Computed values

| Crystal | Space group | Case | Theory | Result |
|---|---|---|---|---|
| MoKRbCl4Br2 | C2, monoclinic | - | HSE06 | mean interatomic distance between potassium and its 12 nearest neighbouring atoms 3.675 Å; mean interatomic distance between rubidium and its 12 nearest neighbouring atoms 3.675 Å |
| IrPt2Al3 | I4/mmm | neutral Ir-on-Pt antisite (next to 8 Al and 4 Ir), 24-atom cell, from the pure elements | GGA-PBEsol | ΔEf 0.1 eV |